crystal & symmetry & system & method & remark & result \\
\hline
Heusler InPd$_{2}$Mn & - & - & PBEsol+DMFT & - & largest local d moment surviving at long times in the paramagnet 4.023 μB; max. instantaneous d moment 4.100 μB \\
palladium cobalt germanide PdCoGe & P$\bar{6}$2m & substitutional manganese impurity at the cobalt site (MnCo), 1 of 9 replaced & PBEsol+DMFT & not the ground state & largest local d moment surviving at long times in the paramagnet 3.791 μB; max. instantaneous d moment 3.889 μB \\
intermetallic TaRh & P4/mmm & - & PBEsol+DMFT & - & largest local d moment surviving at long times in the paramagnet 0.026 μB; max. instantaneous d moment 1.251 μB; m*/m$_{band}$ 1.034 \\
iron indium gallium selenide FeInGaSe$_{4}$ & I$\bar{4}$ & - & PBEsol+DMFT & - & largest local d moment surviving at long times in the paramagnet 3.302 μB; max. instantaneous d moment 3.378 μB \\
intermetallic Ta$_{3}$V & Fm$\bar{3}$m & - & PBEsol+DMFT & - & largest local d moment surviving at long times in the paramagnet 0.536 μB; max. instantaneous d moment 1.950 μB; m*/m$_{band}$ 1.189 \\
Mo$_{4}$SSe$_{6}$Te & Pm & - & PBEsol+DMFT & - & largest local d moment surviving at long times in the paramagnet 0.054 μB; max. instantaneous d moment 1.758 μB \\
intermetallic Mn$_{2}$CoAl & F$\bar{4}$3m & substitutional cadmium impurity at the aluminum site (CdAl), 1 of 8 replaced & PBEsol+DMFT & - & largest local d moment surviving at long times in the paramagnet 3.265 μB; max. instantaneous d moment 3.492 μB \\
H2V2O5 & C2/m & - & PBEsol+DMFT & - & largest local d moment surviving at long times in the paramagnet 0.705 μB; max. instantaneous d moment 1.585 μB; m*/m$_{band}$ 2.120 \\